Relaxed structures from a DFT study of these cases, among others:
- the reaction O(surface) + 2 HF(g) → 2 F(surface) + H2O(g) on fluorinated anatase TiO2(001), with 4.7 terminal F per nm², after replacing 0.8 O per nm² by 2 F each
- the reaction O(surface) + F2(g) → 2 F(surface) + 1/2 O2(g) on fluorinated anatase TiO2(001), with 4.7 terminal F per nm², after replacing 0.8 O per nm² by 2 F each
- the removal of one surface atom as TiF4(g) on fluorinated anatase TiO2(001), with 4.7 terminal F per nm², after replacing 0.8 O per nm² by 2 F each
- the reaction O(surface) + 2 HF(g) → 2 F(surface) + H2O(g) on fluorinated anatase TiO2(001), with 4.7 terminal F per nm², after replacing 1.6 O per nm² by 2 F each
- the reaction O(surface) + F2(g) → 2 F(surface) + 1/2 O2(g) on fluorinated anatase TiO2(001), with 4.7 terminal F per nm², after replacing 1.6 O per nm² by 2 F each
- the removal of one surface atom as TiF4(g) on fluorinated anatase TiO2(001), with 4.7 terminal F per nm², after replacing 1.6 O per nm² by 2 F each
- the reaction O(surface) + 2 HF(g) → 2 F(surface) + H2O(g) on fluorinated anatase TiO2(001), with 4.7 terminal F per nm², after replacing 2.3 O per nm² by 2 F each
- the reaction O(surface) + F2(g) → 2 F(surface) + 1/2 O2(g) on fluorinated anatase TiO2(001), with 4.7 terminal F per nm², after replacing 2.3 O per nm² by 2 F each

They can include metastable forms and reference structures, such as a clean host or a free molecule. Learned potentials proposed many of the starting structures, and made any amorphous part.

The surface at one coverage (F24O60Ti36), relaxed in r2SCAN+rVV10 with the first 57 atoms held:
120
Lattice="11.3252 0 0 0 11.3252 0 0 0 30" pbc="T T F"
F 3.768 4.335 2.008
F 7.544 4.325 2
F 11.319 4.337 2.009
F 3.769 6.906 2.009
F 7.546 6.896 2.016
F 11.319 6.907 2.008
O 3.77 1.609 2.82
O 7.545 1.607 2.821
O 11.318 1.609 2.819
O 3.769 9.633 2.819
O 7.543 9.63 2.817
O 11.321 9.633 2.818
Ti 3.769 3.296 3.407
Ti 7.544 3.295 3.405
Ti 11.319 3.296 3.407
Ti 3.769 7.946 3.407
Ti 7.545 7.944 3.408
Ti 11.32 7.946 3.406
Ti 3.769 11.283 3.59
Ti 7.544 11.28 3.59
Ti 11.319 11.283 3.589
O 1.882 3.5 3.858
O 5.658 3.503 3.857
O 9.432 3.503 3.857
O 1.882 7.74 3.858
O 5.657 7.74 3.858
O 9.433 7.743 3.859
O 1.882 11.284 3.949
O 5.657 11.283 3.949
O 9.432 11.28 3.949
O 3.77 3.715 5.383
O 7.545 3.715 5.383
O 11.32 3.714 5.383
O 3.77 7.529 5.384
O 7.545 7.529 5.384
O 11.32 7.528 5.384
O 3.769 11.283 5.504
O 7.545 11.282 5.504
O 11.319 11.285 5.504
Ti 1.884 3.74 5.813
Ti 5.659 3.74 5.813
Ti 9.433 3.74 5.813
Ti 1.882 7.504 5.814
Ti 5.657 7.505 5.814
Ti 9.433 7.505 5.813
Ti 1.882 11.285 5.899
Ti 5.657 11.286 5.899
Ti 9.432 11.286 5.899
O 1.883 5.622 6.229
O 5.657 5.622 6.229
O 9.433 5.622 6.229
O 1.882 1.847 6.27
O 5.657 1.847 6.27
O 9.431 1.847 6.27
O 1.881 9.396 6.271
O 5.657 9.396 6.271
O 9.433 9.396 6.272
O 1.883 3.742 7.829
O 5.612 3.742 7.817
O 9.477 3.74 7.818
O 1.927 7.501 7.818
O 5.656 7.501 7.83
O 9.388 7.503 7.819
O 1.843 11.286 7.865
O 5.695 11.283 7.865
O 9.432 11.285 7.874
Ti 2.021 1.862 8.238
Ti 9.293 1.866 8.237
Ti 1.743 5.625 8.22
Ti 5.796 5.618 8.22
Ti 9.432 5.622 8.239
Ti 5.518 9.381 8.237
Ti 9.571 9.377 8.237
Ti 5.656 1.864 8.253
Ti 1.882 9.379 8.253
F 11.32 1.852 8.489
F 3.77 5.621 8.476
F 7.544 9.392 8.49
O 3.783 1.802 8.596
O 7.531 1.914 8.596
O 7.557 5.562 8.579
O 11.307 5.681 8.58
O 0.008 9.329 8.597
O 3.756 9.442 8.597
O 1.839 1.847 10.187
O 5.657 1.854 10.242
O 9.476 1.86 10.186
O 1.925 5.63 10.166
O 5.614 5.614 10.166
O 9.432 5.622 10.219
O 1.882 9.389 10.243
O 5.701 9.397 10.187
O 9.389 9.384 10.187
F 0.01 3.702 10.426
F 3.752 3.768 10.434
F 3.787 7.476 10.433
F 7.529 7.541 10.426
F 7.561 11.252 10.44
F 11.304 11.317 10.44
Ti 3.776 1.736 10.733
Ti 11.319 1.847 10.722
Ti 7.538 1.96 10.735
Ti 7.55 5.512 10.719
Ti 3.769 5.622 10.709
Ti 11.314 5.732 10.719
Ti 0 9.284 10.735
Ti 7.543 9.397 10.722
Ti 3.762 9.508 10.733
O 7.546 3.737 10.861
O 11.319 7.506 10.862
O 3.77 11.285 10.86
F 7.61 1.532 12.431
F 11.319 1.854 12.448
F 3.706 2.167 12.429
F 0.059 5.298 12.415
F 3.77 5.622 12.435
F 7.482 5.945 12.415
F 3.834 9.076 12.429
F 7.544 9.39 12.448
F 11.255 9.712 12.431
